Calculated properties

- YAlO2S [P4mm]: r2SCAN rms thermal displacement of S atoms parallel to c at 298 K 0.065 Å, u_rms,⊥c(S, 298 K) 0.079 Å
- NiPt3Si4 [P21/m]: r2SCAN rms displacement of Si along the a axis at 298 K 0.074 Å, r.m.s. amplitude of vibration of silicon parallel to the b axis at 298 K 0.073 Å, rms thermal displacement of Si atoms parallel to c at 298 K 0.072 Å
- Na4PbO4 [P-1]: r2SCAN rms displacement of O along the a axis at 298 K 0.115 Å, r.m.s. amplitude of vibration of oxygen parallel to the b axis at 298 K 0.114 Å, rms thermal displacement of O atoms parallel to c at 298 K 0.110 Å
- ordered Mg0.5Cd0.5Te [Pm]: r2SCAN+rVV10 rms displacement of Mg along the a axis at 298 K 0.160 Å, r.m.s. amplitude of vibration of magnesium parallel to the b axis at 298 K 0.133 Å, rms thermal displacement of Mg atoms parallel to c at 298 K 0.173 Å, rms displacement of Cd along the a axis at 298 K 0.177 Å, r.m.s. amplitude of vibration of cadmium parallel to the b axis at 298 K 0.150 Å, rms thermal displacement of Cd atoms parallel to c at 298 K 0.163 Å